Calculated properties

compound	theory	energy from the start [eV]
AlN: AlN with 1 Ge, 1 O and 1 H added, and 1 Al and 2 N removed, structure 2189f2	PBEsol	-0.58
In2O3: In2O3 with 1 N and 2 Sn added, and 2 In removed, in charge state +1, structure e17b5b	PBEsol	-0.22
Si: silicon with 1 C, 1 O and 2 Si added, structure 93830b	PBEsol	0.41
GaN: GaN with 1 In, 2 N and 1 Si added, and 2 Ga removed, in charge state +1, structure f5cd1e	DFT (r2SCAN)	-0.51
SiO2: α-quartz with 3 Ge and 1 O added, and 3 Si removed, in charge state −2, structure ba752c	PBEsol	-1.23
HfO2: polar orthorhombic HfO2 with 1 C and 3 Si added, and 3 Hf removed, structure 9a39f1	PBEsol	-0.24
GaSb: GaSb with 2 Si added, and 1 Ga and 2 Sb removed, in charge state −2, structure 9f81c2	PBEsol	-0.78
MgO: MgO with 2 B and 1 H added, and 2 Mg removed, in charge state +1, structure f6eee2	DFT (r2SCAN)	-0.36
SiC: 4H-SiC with 1 B, 2 C and 1 N added, and 1 Si removed, in charge state +1, structure 9a53dc	PBEsol	0.71
Ru: the Ru(0001) surface with 3 N and 3 H added, and 1 Ru removed, structure bd7e02	DFT (r2SCAN)	-0.23
MoS2: monolayer MoS2 with 3 Mo removed, structure 97f025	DFT (r2SCAN)	-0.67
Ge: germanium with 1 O, 2 P and 1 H added, and 2 Ge removed, in charge state +1, structure 7ab383	PBEsol	-0.32
MoSe2: monolayer MoSe2 with 1 Mo, 1 Ti and 1 H added, structure 855ca0	DFT (r2SCAN)	-0.73
C: diamond with 1 C and 3 H added, in charge state +1, structure 2a12bb	PBEsol	0.53
InAs: the InAs(110) surface with 1 O and 1 Si added, structure f90bd7	PBEsol	-0.42
TiN: the TiN(001) surface with 1 Hf, 1 N and 2 H added, structure 2adc39	DFT (r2SCAN)	-5.81